First-principles data

HSE06 at r²SCAN's lattice run on zinc-blende SiC, nearest-neighbor Hᵢ–Hᵢ pair, 3C structure, net charge 0, Cs-symmetric geometry finished: H-C bond distance at the defect site = 1.079 Å, minimum H-Si bond distance at the defect site = 1.470 Å